Calculated properties

The reaction Si-O + H2S → Si-SH + H-O of one molecule with one Si-O bond in organosilicate glass (SiCOH) with CH3/Si = 1/3 (Si30C10O55H30 model) (at one 1.62 Å bond picked as typical, with the attacked Si bonded to 4 O, and the leaving O to 2 Si at an angle of 136° to the bond) was studied in transition-state theory on r2SCAN+rVV10 (remark: not checked against measurements; the glass is a bond-switching model; the highest of 2 saddles; rough, as the saddle's unstable mode wasn't resolved; no tunnelling or back reaction), where its log10 of the prefactor in s⁻¹ (including the zero-point term, 900 °C) equals 10.7.
the reaction Ir(CH2CHCHCH2)(Cp)* → Ir(Cp)* + CH2CHCHCH2* on Ir(211) precovered with 7.7 O per nm² (1.82 nm² cell) was studied in RPBE//rev-vdW-DF2 (remark: the reactant is unbound in this method, so this means little), where its activation barrier from the adsorbed reactant equals 0.89 eV.
Within LAK on r2SCAN geometries, an In atom (bonded to 5 O at 2.09 to 2.22 Å) in amorphous form of In2O3 (defect-free, quenched sample 5) (remark: such values missed their lab check, which had only other elements; a learned potential made the glass) is found to have a quadrupole coupling C_Q of ¹¹⁵In of -154 MHz.
Within PBEsol on r2SCAN geometries, Os impurity in C1 Mo1 [P-6m2] (rich limits set by the pure elements or spontaneous vacancies, ignoring other compounds) (remark: the same calculation in r2SCAN missed its lab check; this route is in doubt) is found to have an equilibrium activation energy of diffusion by C vacancies, from its most stable site (Mo-rich) of 9.78 eV and an equilibrium activation energy of diffusion by C vacancies, from its most stable site (C-rich) of 11.13 eV.
Within rev-vdW-DF2, an ordered monolayer of the thiol C4H10S (R-SH → RS* + ½ H2, R = butyl) on unmodified ZrN (100) surface (4.77 molecules per nm², 1 per cell) (remark: this kind of calculation missed its lab check; such changes were mostly too negative) is found to have a change in work function on coating of 0.87 eV.
Within harmonic transition-state theory on RPBE//rev-vdW-DF2, the reaction Zr(CH3C(CH2)CH3)Br3* → ZrBr3* + CH3C(CH2)CH3* on Al-terminated D023-ZrAl3(110) (remark: close to its periodic image, so may depend on the cell's size) is found to have a log10 of the forward rate constant in s⁻¹ (200 °C) of 3.1, a log10 of the forward rate constant in s⁻¹ (300 °C) of 4.9, a log10 of the forward rate constant in s⁻¹ (400 °C) of 6.2 and a log10 of the backward rate constant in s⁻¹ (300 °C, per site at unit coverages) of 5.3.
subsurface interstitial O under the Sc-terminated ScSi(010) surface (axes c < a < b, 1.7 O atoms/nm², most stable site up to 2.15 Å deep) was studied in rev-vdW-DF2 (remark: run without spin, though it may be magnetic), where its largest displacement of a host atom equals 0.41 Å and its strain energy of the host lattice equals 0.91 eV.
a shorted capacitor of polar (Pca21) Hf0.5Zr0.5O2 (001) between Ti-ended TiN(111) electrodes (8 cation planes thick, ordered alloy, rock-salt TiN strained to fit the film, abrupt single-domain model, polarization counted from cubic fluorite, with Ti in place of all the outermost cations at its top interface, polarized away from the top interface) was studied in r2SCAN+rVV10 (remark: not checked against measurements; the film became distorted at an interface; the reference film became distorted at an interface), where its shift of the top interface's electron barrier from the stoichiometric interface's equals 0.36 eV.
The 12 Zn atoms in amorphous ternary oxide containing indium and zinc in a mole ratio of 5 to 1 (defect-free, quenched sample 3) was studied in r2SCAN with semicore states (remark: such values missed their lab check; a learned potential made the glass), where its mean size of the quadrupole coupling C_Q of ⁶⁷Zn (over all) equals 18.9 MHz, its mean size of the quadrupole coupling C_Q of ⁶⁷Zn (over the 8 bonded to 4 O) equals 20.5 MHz and its mean size of the quadrupole coupling C_Q of ⁶⁷Zn (over the 4 bonded to 5 O) equals 15.5 MHz.
Within HSE06 on r2SCAN geometries, a Zn atom (neighbours O at 1.86, 1.94 and 1.98 Å; nearest metal Zn at 2.62 Å; 2.21 Å from the defect) at an O vacancy with one H 2.7 Å away (charge 0; as H on metal; the missing O was bonded to 1 In and 2 Zn; the metals nearest to the vacant site are In at 1.7 Å, Zn at 2.2 Å, Zn at 2.5 Å, Zn at 2.6 Å and Zn at 3.1 Å) in amorphous In-Zn oxide (In:Zn = 1:5) (remark: a learned potential made the glass; this form is never the stable one in HSE06) is found to have a net s spin on the atom (in its PAW sphere) of 0.003 electrons, a net p spin on the atom (in its PAW sphere) of 0.022 electrons and a net d spin on the atom (in its PAW sphere) of 0.016 electrons.
A Ga atom (neighbours O at 1.91, 1.93, 2.05, 2.07 and 2.13 Å; H at 1.62 Å; nearest metal In at 2.97 Å; 1.62 Å from the defect) at an O vacancy with one H 3.5 Å away (charge -1; as H on metal; the missing O was bonded to 3 In and 1 Ga; the metals nearest to the vacant site are In at 1.6 Å, In at 1.8 Å, In at 2.2 Å, Zn at 3.5 Å and Ga at 3.6 Å) in amorphous form of InGaZnO4 was studied in DFT (r2SCAN) (remark: such values missed their lab check; a learned potential made the glass; metals trap two of the electrons, and in HSE06 such forms are almost never as stable as charge +1; the sign means little, as η is near 1), where its quadrupole coupling C_Q of ⁷¹Ga equals 19.2 MHz and its field-gradient asymmetry η equals 0.97.
Within DFT (r2SCAN), substitutionally Zr-doped Zn2SnO4 (P4122) (6.25% of Zn sites, 1.5×10²¹ cm⁻³) (periodic array of neutral dopants, site beside 6 O, at the undoped r2SCAN lattice, site symmetry 2) (remark: not checked against measurements; another form is close in energy, and other methods may prefer it) is found to have a lattice strain along c if the cell were freed of 0.951 %, a lattice strain perpendicular to c if the cell were freed of 0.916 %, a linear lattice strain per dopant density of 6.01 Å³ and a calculated change in the band gap from the dopants' lattice strain alone of -0.116 eV.